First-principles data

r²SCAN+rVV10 run on orthorhombic Ru5Si3(010) on top of rhombohedral As(0001) finished: work of separation = 2.01 J/m², shortest distance across = 2.35 Å, contact potential = 0.28 eV
r²SCAN with HSE06 band edges run on MgRh on AlN(0001) (remark: this method failed its lab check) finished: electron barrier = 2.64 eV, hole barrier = 2.97 eV
r²SCAN+rVV10 run on P6/mmm LaGa2(10-12) on I4/mcm CuAl2(211) finished: work of separation = 2.20 J/m², shortest distance across = 2.44 Å, contact potential = -0.14 eV
r²SCAN with HSE06 band edges run on AlGaN2(000-1)/VIr3 interface (remark: this method failed its lab check) finished: electron barrier = 2.33 eV, hole barrier = 1.85 eV
r²SCAN+rVV10 with HSE06 band edges run on rhombohedral CaCN2(01-12) on a cubic BaF2(111) substrate finished: valence offset (film less substrate) = 3.70 eV, conduction offset (film less substrate) = -0.28 eV
r²SCAN+rVV10 with HSE06 band edges run on Mg(0001)/MgO(001) (rock salt structure) interface finished: electron barrier = 2.84 eV
r²SCAN with HSE06 band edges run on O-terminated diamond(111)/ScCu2Ga interface (remark: this method failed its lab check) finished: electron barrier = 4.28 eV, hole barrier = 1.02 eV
r2SCAN run on c-BN(001)/ZrGa2 interface finished: interface energy = 3.49 J/m²
r²SCAN+rVV10 run on fluorite-type PrH2(111) on top of cubic YN(100) (remark: this method failed a lab check: work of separation) finished: work of separation = 1.16 J/m²
r²SCAN+rVV10 with HSE06 band edges run on monolayer PdS2 on NiSi2(111) (remark: the sheet didn't stay whole; this method failed a lab check: a barrier's change between two contacts, against spectra) finished: electron barrier = 0.805 eV, hole barrier = 1.432 eV
r2SCAN run on crystalline ZrN on amorphous ZrO2 with 4.5 O/nm² between them (remark: a learned potential made the glass; this method failed its lab check) finished: effective work function = 3.816 eV
r²SCAN+rVV10 run on hexagonal Nb4AlC3(0001) on top of orthorhombic GeSe(100) (remark: this method failed a lab check: work of separation) finished: work of separation = 2.27 J/m²
r²SCAN+rVV10 run on cubic BP(110) on top of tetragonal MgAs4(100) finished: work of separation = 0.87 J/m², shortest distance across = 2.07 Å, interface dipole = 0.90 eV
r²SCAN+rVV10 run on tetragonal Ti5Te4(110) on top of rhombohedral Bi2Se3(0001) finished: shortest distance across = 2.70 Å, interface dipole = -0.84 eV
HSE06 + SOC run on Ga0.1875Al0.8125Sb/Al0.9375In0.0625Sb, pseudomorphic on InAs(110) finished: electron barrier from the first layer into the second = -0.063 eV, hole barrier from the first layer into the second = 0.020 eV, theoretical first layer's gap = 1.306 eV, theoretical second layer's gap = 1.264 eV
HSE06 + SOC run on Ge/Al0.375Ga0.625P0.9375Sb0.0625 on ZnS0.375Se0.625(110) finished: hole barrier from the first layer into the second = 1.195 eV, theoretical first layer's gap = 0.554 eV, theoretical second layer's gap = 1.941 eV